Calculated properties

monoclinic AsGeLa4Se2 in P2/m
functional: DFT (r2SCAN)
density of states N(E) averaged over approximately E_F ± 0.4 eV: 0.307 states/eV per atom